DFT results

wurtzite ZnO doped with 25% Ca on the cation sites, stress-free, one quasi-random Zn36Ca12O48 cell
functional: r2SCAN+rVV10
effective coordination number of zinc: 4.0
mean bond length at Zn sites: 1.978 Å
effective coordination number of calcium: 4.1
mean bond length at Ca sites: 2.221 Å
effective coordination number of oxygen: 3.7
mean bond length at O sites: 2.011 Å

gas-phase electron-impact dissociative ionization e + Mo(CO)5(N2) → Mo(CO)4(N2)⁺ + CO + 2e
functional: ωB97M-V//ωB97X-D3(BJ)
remark: not checked against measurements; far from the other functionals
E_th (thermochemical, 0 K): 9.17 eV

Rh(111) surface reaction step Al(CH3)3F(s) + RhF5(s) → Al(CH3)2F(s) + Rh(CH3)F5(s), with (s) denoting an adsorbed surface species
functional: harmonic transition-state theory on RPBE//rev-vdW-DF2
remark: only an estimate, as no saddle converged; further bonds break past the saddle
300 °C reverse rate constant per site at unit coverages, log10(k/s⁻¹): -6.9

wurtzite AlN doped with 4.17% In on the cation sites, stress-free, one quasi-random Al46In2N48 cell, single domain
functional: r2SCAN+rVV10
remark: not checked against measurements
e33: 1.47 C m⁻²
e31: -0.60 C m⁻²
e15: -0.33 C m⁻²
effective thin-film piezoelectric coefficient e31,f: -1.01 C m⁻²

a-InGaZnO4 cooled at a rate of 270 × 10¹² K/s, O atom (bonded to 1 In and 2 Ga at 1.82 to 2.04 Å), defect-free, quenched sample 8
functional: HSE06 on r2SCAN geometries
remark: such values missed their lab check; a learned potential made the glass
¹⁷O NMR quadrupolar coupling parameter C_Q: 5.09 MHz

amorphous Ga-Zn mixed oxide with a molar Ga-to-Zn ratio of 1:2, O atom (bonded to 3 Ga; 2.84 Å from the defect) at interstitial H (charge +1; as a hydroxyl; nearest metals Zn at 2.3 Å, Ga at 2.4 Å, Ga at 2.8 Å, Zn at 3.0 Å and Zn at 3.1 Å)
functional: r2SCAN
remark: not checked against measurements; a learned potential made the glass; includes a lasting rearrangement of the glass; without the cell's charged background, about 0.2 eV higher per unit of positive charge; with the core hole its sign may differ
initial-state contribution to the O 1s binding energy shift from the average over O atoms in the defect-free film: 0.59 eV
initial-state ΔBE(O 1s) vs. the same atom without the defect: 0.20 eV

ZnTe [F-43m, cubic], coherent twin boundary with (111) as the twin plane, a rotation twin
functional: HSE06 on r2SCAN geometries
fault-induced potential step ΔV (electron potential energy), crossing towards the cation face: -0.007 eV

beta-Ga2O3 [C2/m], interstitial Cu, charge +1
functional: HSE06 (partly with r2SCAN force constants) + T-matrix
remark: not checked against measurements; the defect's scattering is probably a little low; a weak resonance can come from the cell's size
phonon frequency at the scattering resonance: 1.9 THz

gas-phase reaction ZnMe(OiPr) → ZnMe + OiPr
functional: a collision-limit estimate on r2SCAN-D4//PBE0-D3(BJ)
remark: not checked against measurements
log10 of an upper bound on the high-pressure rate constant in s⁻¹ at 200 °C: -20.8
log10 of an upper bound on the high-pressure rate constant in s⁻¹ at 300 °C: -13.9
log10 of an upper bound on the high-pressure rate constant in s⁻¹ at 400 °C: -9.1

a-In–Ga–Zn–O with cation ratio In:Ga:Zn = 1:1:4, O atom (bonded to 1 In, 1 Ga and 2 Zn at 1.84 to 2.28 Å), defect-free, quenched sample 2
functional: r2SCAN
remark: such values missed their lab check; a learned potential made the glass
¹⁷O NMR quadrupolar coupling parameter C_Q: 2.92 MHz
η (EFG): 0.65

tetragonal polymorph of HfO2 (P42/nmc) with 6.25% of its cation sites taken by Ca and 6.25% by Mo, stress-free, one quasi-random Hf28Ca2Mo2O64 cell
functional: r2SCAN+rVV10
remark: the tetragonal cell is distorted, and is tetragonal only on average; the cell is held, and may deform if free
average Born effective charge of Ca: 2.55 e
average Born effective charge of Hf: 5.28 e
average Born effective charge of Mo: 5.92 e
average Born effective charge of O: -2.57 e

gas-phase reaction CH3CH(CH3)NCCH2 → CH3CHCH3 + CH2CN
functional: CCSD(T)//PBE0-D3(BJ)
remark: not checked against measurements
ΔH_rxn at 298 K: 222.5 kJ/mol